Compound & Case & Theory & Remark & Stable charge state q for all Fermi levels in the gap of the WS$_2$ monolayer [e] \\
\hline
hydrogen interstitial (H_i) in the vicinity of the monolayer WS$_2$/a-HfO$_2$ interface & 0.4 Å into the monolayer WS2 from interface 2, bonded to 1 O at charge +1, bonded to 1 Hf at charge -1 & HSE06+D3(BJ) & one site in one model; shallow levels aren't counted & 1 \\